Simulation summary

Crystal  Symmetry  System  Functional  Result
NdCoAsH  P4/nmm, no. 129  -  r2SCAN  enthalpy of formation -0.83 eV per atom
Hg₂NpO₄  P2₁/c, no. 14  -  r2SCAN+rVV10  enthalpy of formation -1.86 eV per atom
Ti₂WIn  P4/mmm, no. 123  (001) face  RPBE  E_ad of H using RPBE -0.71 eV; OH adsorption energy (RPBE) -1.438 eV; E_ads(H) − E_ads(OH) (RPBE) 0.73 eV
Ti₂V₃C₄  C2/m, no. 12  point defect Znᵢ  r2SCAN  interstitial zinc binding energy -3.69 eV; insertion voltage V_ins (one Zn atom added) -1.84 V; relaxation volume of one Zn interstitial 14.6 Å3; M_tot(host cell + one Zn atom) − M_tot(host cell) 0.00 μ_B
kesterite Cu2ZnSnSe4  I-4  -  derived from HSE06, and from the study of doping limits (r2SCAN, against HSE06's band edges)  separation of the n-type and p-type Fermi-level pinning energies 0.49 eV
Cu16Hg7RuSi8Te24S8  Cm  -  r2SCAN+rVV10  volume per atom 24.9 A^3/atom
Bi7Ru16TaO48  P-31m  -  r2SCAN  calculated electronic band gap 0.00 eV
Y₃AlC₃  Pmma, no. 51  -  r2SCAN+rVV10  modulus of rigidity (G) 56 GPa; Young's modulus E 138 GPa
CuHgSe₂  I-42d, no. 122  -  r2SCAN+rVV10  calculated electronic band gap 0.00 eV
CoCu₃Al₄  P4/mmm, no. 123  -  r2SCAN, from the Fermi surface  average plasma frequency ω_p 5.13 eV
Ru₅Si₃  Pbam, no. 55  -  PBEsol  enthalpy of formation -0.49 eV per atom
β-Ga₂Se₃  -  point defect Ge_Se  r2SCAN, against HSE06's band edges  donor ionization energy 2.09 eV; E_A − E_V 1.43 eV; ionization energy of the deepest defect level, measured from the nearer band edge 0.67 eV; defect PL peak position 0.94 eV; classical carrier capture barrier ΔE_b 0.45 eV
ordered Ba₀.₉₃₇₅Sr₀.₀₆₂₅Hf₀.₂₅Ti₀.₇₅O₃  R3m, no. 160  -  HSE06  magnetic moment 0.00 μB/atom
BiCd2O2(AsO4)  Cmc21  -  r2SCAN  calculated lowest direct bandgap 2.86 eV
ordered Mg₀.₈Hg₀.₂S  I-4, no. 82  -  r2SCAN, averaged at 300 K, over all directions  average hole effective mass 1.75 m_0
LaTh2As3  C2/m  -  r2SCAN+rVV10  calculated electronic band gap 0.00 eV
Mg₇In₂  P-31m, no. 162  (2-1-11) face  RPBE  OH adsorption energy (RPBE) -1.52 eV; E_ad of Cl using RPBE -1.70 eV; E_ads(Cl) − E_ads(OH) (RPBE) -0.181 eV
Li₂ZnGeO₄  Pc, no. 7  neutral point defect V_O  r2SCAN  total magnetic moment change ΔM upon vacancy formation 0.00 μ_B
Zr₃PbC  Cmcm, no. 63  -  r2SCAN+rVV10  magnetic moment 0.00 μB/atom
Sb2TeS2  R3m  -  the study of doping limits (r2SCAN+rVV10, against HSE06's band edges)  depth of the n-type pinning level below the bottom of the conduction band 0.51 eV; Fermi-level limit for hole doping, measured upward from the top of the valence band 0.42 eV; min(n-type doping limit below CBM, p-type doping limit above VBM) 0.42 eV
Co2O(PO4)  I41/amd  -  r2SCAN  Wulff shape elongation 1; flatness of the crystal's equilibrium form 1.43; weighted surface energy of the Wulff shape 1.00 J/m2; formation energy ΔE_f for a 5 nm crystallite -1.666 eV per atom; sphericity of the Wulff shape 0.92; {001} Wulff area fraction 25.2 %
NiZnGa  P4/nmm, no. 129  -  r2SCAN+rVV10  enthalpy of formation -0.20 eV per atom
PdCrTe₄  P2/m, no. 10  -  r2SCAN  volume per atom 26.3 A^3/atom
La3B2N4  Immm  (121) surface  r2SCAN+rVV10  E_vac − E_F 1.77 eV
K2NiF4-type Sr₂FeO₄  -  -  r2SCAN  enthalpy of formation -2.53 eV per atom
ScZr₃Sb₂  P4mm, no. 99  -  r2SCAN  D_calc 6.79 g/cm^3; energy above the convex hull of competing phases 10 meV/atom; cohesive energy E_c 5.15 eV per atom; Fermi-level density of states 0.65 per eV per atom
Rb₂PtC₂  P-3m1, no. 164  (10-10) face  the study of adsorption in HSE06+D4 (starting from r2SCAN+rVV10's structures)  ΔE_ads(CO) at the HSE06-D4 level -0.71 eV
Ba₈Bi₁₅PO₄₈  P312, no. 149  -  HSEsol  volume per atom 16.5 A^3/atom
AgZnGaS₃  Cm, no. 8  -  r2SCAN  D_calc 4.49 g/cm^3; energy above the convex hull of competing phases 22 meV/atom; cohesive energy E_c 3.39 eV per atom
MgZr2Ga2  P4/mbm  (001) surface  the study of adsorption in HSE06 (starting from r2SCAN's structures)  HSE06-calculated nitrogen adsorption energy ΔE_N -3.70 eV
In₃₂BP₃₁  P-43m, no. 215  -  r2SCANh  D_calc 4.76 g/cm^3; energy above the convex hull of competing phases 57 meV/atom
BiPtTe  P2₁3, no. 198  -  r2SCAN+rVV10  volume per atom 25.0 A^3/atom